DFT results

r²SCAN gives H_{i} migration in Mo in Im-3m (path: the lowest for long-range travel) a migration barrier of 0.17 eV. r²SCAN gives an O atom (bonded to 1 In, 1 Ga and 2 Zn; 2.75 Å from the defect) at an O vacancy holding one H (charge +1; as H on metal; the missing O was bonded to 1 In and 2 Ga; nearest metals Ga at 1.8 Å, In at 2.2 Å, Ga at 2.9 Å, Ga at 3.4 Å and Ga at 3.6 Å) in amorphous In-Ga-Zn oxide (In:Ga:Zn = 2:3:1) (remark: not checked against measurements; a learned potential made the glass; includes a lasting rearrangement of the glass; without the cell's charged background, about 0.2 eV higher per unit of positive charge; with the core hole its sign may differ) an initial-state O 1s binding-energy shift (relative to its element's mean in the defect-free film) of 0.11 eV and an initial-state O 1s binding-energy shift (relative to the same atom without the defect) of -0.08 eV. r²SCAN+rVV10 gives wurtzite AlN with Gd on 33.3% of the cation sites ((0001) film at +3% biaxial strain, one quasi-random Al32Gd16N48 cell, single domain) (remark: not checked against measurements) an elastic constant C11 of 221 GPa, an elastic constant C12 of 106 GPa, an elastic constant C13 of 108 GPa, an elastic constant C33 of 212 GPa and an elastic constant C44 of 84 GPa. CCSD(T)//ωB97X-D3(BJ) predicts that the gas-phase dissociative ionization e⁻ + AlMe(NMe3) → Al(NMe3)⁺ + CH3 + 2 e⁻ (remark: not checked against measurements) has a thermochemical threshold energy at 0 K of 7.60 eV. CCSD(T)//ωB97X-D3(BJ) gives the electron-induced heterolytic cleavage ZnBrI → ZnBr⁺ + I⁻ in the gas phase (remark: not checked against measurements) a thermochemical threshold energy at 0 K of 8.97 eV. r²SCAN predicts that Cl on O's site next to Ge on Zr's site in monoclinic ZrO2 in P21/c (charge +1, on the O site with 3 Zr at 2.05 to 2.16 Å) has a Bader charge of Zr (one atom 3.3 Å from the defect's centre) of 2.63 e, a Bader charge of O (one atom 3.3 Å from the defect's centre) of -1.36 e, a Bader charge of Zr (one atom 3.5 Å from the defect's centre) of 2.61 e, a Bader charge of O (one atom 3.5 Å from the defect's centre) of -1.30 e, a Bader charge of O (one atom 3.8 Å from the defect's centre) of -1.35 e and a Bader charge of O (one atom 3.9 Å from the defect's centre) of -1.30 e. HSE gives Al0.75Sc0.25N (wurtzite), In content 8.33% of cation sites (0 GPa, Al32Sc12In4N48 quasirandom supercell, single configuration) (remark: the same calculation in r2SCAN+rVV10 missed its lab check) an electromechanical coupling kt² of 13.9 %. r²SCAN ΔSCF on r²SCAN+rVV10 geometries gives a surface Si atom (bonded to 3 Si, and to C of the adsorbate; 2.0 Å below the adsorbate-free surface's top heavy atom) beside reacted AlMe3 (split into C2H6AlCl (with Cl from the slab, with no bond to the surface) and CH3 (on Si)) on Si(111) with a full monolayer of Cl, one bound to each top Si atom (adsorbate coverage of 0.87 per nm²) (remark: its lab check passed, but had no case like this; other products may be lower) a core-level Si 2p3/2 binding energy (from the vacuum level of the adsorbate-free surface, calibrated to one measured line) of 105.19 eV, a core-level Si 2p3/2 binding-energy shift (relative to the substrate's own line) of 0.12 eV, an initial-state part of the Si 2p3/2 shift (relative to the substrate's own line) of -0.10 eV and a final-state (screening) part of the Si 2p3/2 shift (relative to the substrate's own line) of 0.22 eV.